Calculated properties

[PBE+U] monoclinic CoF11Hf2Na (space group C2/m): net moment = 0.20 μB/atom